{"compound": "Mo(CH2CHCH2)Cp(CO)2 adsorbed on Mo(321) precovered with 6.6 CO per nm²", "system": "1.67 nm² of surface per periodic cell", "method": "rev-vdW-DF2", "remark": "an adsorbate's ring lies on the surface, and has nearly left its metal", "shortest molybdenum-molybdenum bond from adsorbate to surface [Å]": 2.50, "nearest surface Mo distance from adsorbate C [Å]": 2.12, "nearest surface Mo distance from adsorbate H [Å]": 1.94, "nearest surface Mo distance from adsorbate O [Å]": 2.10, "r_max(C–H), adsorbate-internal bonds [Å]": 1.23, "r_max(Mo–C), adsorbate-internal bonds [Å]": 2.68}